First-principles data

Rh3HfGe2 in P6_3/mmc, #194 by DFT (r2SCAN) -> formation energy from the elements -0.79 eV/atom
AcTlSeS in R3m, #160 by r2SCAN+rVV10 -> E above hull 49 meV per atom, cohesive energy 4.67 eV/atom, D_calc 6.97 g/cc, formation enthalpy with spin-orbit coupling -1.641 eV/atom
Ag8Zn4Ga in C2/m by DFT (r2SCAN) -> V/N 16.2 Å3/atom
Na3PtO4 in P2/c by DFT (r2SCAN) -> V/N 11.6 Å3/atom
VMnBr4 in P2/m, #10 by r2SCAN+U+rVV10 -> electron effective mass parallel to the layers 4.5 m0, electron DOS effective mass 8.4 m0, N_c at 300 K 6.2e+20 per cm³, spacing of the two lowest conduction bands in the spin channel of the CBM 0.00 eV, hole mass 7.4 m0, in-plane hole mass 7.8 m0
BaPdO2 in Cmcm by DFT (r2SCAN) (remark: elastically unstable) -> elastic constant C11 128 GPa, elastic constant C12 58.6 GPa, elastic constant C13 16.1 GPa, elastic constant C22 151 GPa, elastic constant C23 46.2 GPa, elastic constant C33 130 GPa
Ga2AuCuSe4 in I-42m, #121 by DFT (r2SCAN) -> shear modulus 21.1 GPa, Young's modulus of elasticity 57.1 GPa, Poisson's ratio (μ) 0.36, D_calc 6.42 g/cc, B 66.4 GPa, A_U 0.29
ordered Ba0.5Ca0.5AgIn in P-3m1, #164 by DFT (r2SCAN) -> number of 5p electrons per barium atom in filled states 6.0, barycentre of the filled part of the Ba 5p band referenced to the Fermi energy -14.10 eV, number of 4d electrons per silver atom in filled states 9.8, barycentre of the filled part of the Ag 4d band referenced to the Fermi energy -4.84 eV, number of 5s electrons per indium atom in filled states 1.6, barycentre of the filled part of the In 5s band referenced to the Fermi energy -5.36 eV
Ru12Zr2Si7 in P-6, #174 by DFT (r2SCAN) -> worst-axis resistivity scaling figure of merit ρ_0 × λ 67.7 ×10⁻¹⁶ Ω m²
AlPd7P2Te2 in I4/mmm, #139 by DFT (r2SCAN) -> electronic DOS at the Fermi energy 0.27 per eV per atom
Ni13Ce3B2 in P6/mmm, #191 by DFT (r2SCAN) -> average Bader volume of Ce 17.9 Å3, average Bader volume of Ni 12.3 Å3, average Bader volume of B 7.6 Å3
CrBaNaCl6 in P312, #149 by r2SCAN+U+rVV10 -> electron effective mass 12.00 m0
C18H28Br2 in P-1, #2 by r2SCAN+rVV10 -> electron effective mass 4.60 m0
Cs2CoMnSe4 in C2/c by r2SCAN+rVV10 -> V/N 30.4 Å3/atom
Ni3Mn in I4/mmm, #139 by DFT (r2SCAN) -> elastic constant C11 258 GPa, elastic constant C12 148 GPa, elastic constant C13 157 GPa, elastic constant C33 267 GPa, elastic constant C44 145 GPa, elastic constant C66 140 GPa
CoPrSb2 in P4/nmm, #129 by DFT (r2SCAN) -> Pr-5d N(E_F) per eV per Pr atom 0.33, Co-3d N(E_F) per eV per Co atom 0.58, Sb-5s N(E_F) per eV per Sb atom 0.028, Sb-5p N(E_F) per eV per Sb atom 0.25
Al3ZnSc2 in Fmmm, #69 by DFT (r2SCAN) -> Zn–Al nearest-neighbor distance 2.51 angstrom, Sc–Al nearest-neighbor distance 2.99 angstrom
CuAl2Se4O12 in P2_1/c, #14 by r2SCAN+rVV10 -> electron DOS effective mass 11 m0, N_c at 300 K 8.9e+20 per cm³, spacing of the two lowest conduction bands in the spin channel of the CBM 0.17 eV, DOS effective mass m*_DOS (holes) 15 m0, valence-band effective DOS at 300 K 1.5e+21 per cm³, E(VB) − E(VB−1) in the spin channel of the valence-band maximum 0.09 eV
Nd5Sb3 in P63/mcm by r2SCAN+rVV10 -> ħω_p (intraband, unscreened) 2.77 eV, lowest unscreened intraband plasma energy over electric-field directions 2.10 eV, first (lowest) plasmon energy 14.24 eV, solar absorptance at zero transmittance 56 %, VLT (10 nm film) 40 %, hyperbolic window width 0.00 eV
HgPbTl2I6 in P1, #1 by r2SCAN+rVV10 -> number of 6s electrons per thallium atom in filled states 2.0, barycentre of the filled part of the Tl 6s band referenced to the valence band edge E_v -3.99 eV, number of 6p electrons per thallium atom in filled states 0.9, number of 6s electrons per lead atom in filled states 2.0, barycentre of the filled part of the Pb 6s band referenced to the valence band edge E_v -6.92 eV, number of 6p electrons per lead atom in filled states 1.6
TcC4H6S4 in C2/m by r2SCAN+rVV10 -> average Bader volume of Tc 14.6 Å3, average Bader volume of C 10.4 Å3, average Bader volume of H 6.3 Å3, average Bader volume of S 24.7 Å3
SnMoTi2 in P4/mmm, #123 by DFT (r2SCAN) -> average Ti Bader charge 1.09 e, average Mo Bader charge -0.97 e, average Sn Bader charge -1.21 e
B2 rubidium fluoride by r2SCAN shifted to the HSE06 gap -> direct absorption onset at α = 10 μm⁻¹ 9.50 eV, linear absorption coefficient (direct transitions, 589 nm) 0.00 per μm, ideal solar cell efficiency for a 0.5 μm thick absorber with direct absorption only 0.0 %
Ce2HSe2F in P-6m2, #187 by DFT (r2SCAN) -> average Ce Bader charge 1.93 e, average H Bader charge -0.60 e, average Se Bader charge -1.22 e, average F Bader charge -0.82 e